{"formula": "Ca8SnGeP2", "sg": "I4/mmm", "xc": "HSEsol", "volume [Å³/atom]": 29.1}
{"formula": "rhombohedral LuMgPO", "sg": "R-3m", "xc": "r2SCAN", "static permittivity": 15.5}
{"formula": "monoclinic ordered PtSi0.75Ge0.25", "sg": "Pm", "xc": "r2SCAN+SOC", "volume [Å³/atom]": 15.4}
{"formula": "rhombohedral ordered Sr0.5Ca0.5Cl", "sg": "R-3m", "xc": "PBEsol", "energy of formation [eV/atom]": -1.73}